Simulation summary

Q: What does derived from diffusion Monte Carlo on cohesion (with LDA's fixed nodes) and from the RPA on formation and cohesion (on r2SCAN's orbitals) give for B3O3N (space group P6_3/mmc)?
A: The RPA underestimate of E_coh is 0.36 eV per atom.

Q: What does r2SCAN+rVV10 give for the Th3BiSb3(01-12) surface (space group R3c)?
A: The γ_surf is 1.16 J/m^2.

Q: What does r2SCAN+rVV10 give for Cr2CuAs2 (space group Immm)?
A: The mass per unit volume is 6.86 g/cm3, the energy above the lowest-energy combination of other phases is 36 meV/atom, the atomization energy per atom is 3.84 eV per atom and the total density of states (TDOS) at EF is 0.27 per eV per atom.

Q: What does r²SCAN give for Au2InSn2Si3 (space group P3m1)?
A: The mass per unit volume is 7.11 g/cm3, the energy above the lowest-energy combination of other phases is 199 meV/atom, the atomization energy per atom is 3.63 eV per atom and the total density of states (TDOS) at EF is 0.21 per eV per atom.

Q: What does r²SCAN give for LiAg2AsO4 (space group P-42c)?
A: The ΔEf is -1.14 eV per atom.

Q: What does r²SCAN give for the (021) surface of Sc2ZrO (space group Cmmm)?
A: The E_vac − EF is 3.17 eV.

Task: estimate the r²SCAN result for YRuVO6 (space group Pc).
Answer: ΔEf -2.53 eV per atom

Q: What does r²SCAN give for NbGe5 (space group P2_1/c)?
A: The magnetization M is 0.00 μB per atom.

Q: What does r2SCAN+rVV10 give for LaAlSiS5 (space group Pbca)?
A: The magnetization M is 0.00 μB per atom.

Q: What does diffusion Monte Carlo on cohesion (with LDA's fixed nodes) give for BaBe2N2 (space group I4/mcm)?
A: The E_coh (DMC) is 4.82 eV per atom.

Task: estimate the r²SCAN result for the TaTcO4(100) surface (space group I4_1md).
Answer: E_vac − EF 4.66 eV

Q: What does r²SCAN give for BaBi2O6 (space group P-31m)?
A: The magnetization M is 0.00 μB per atom.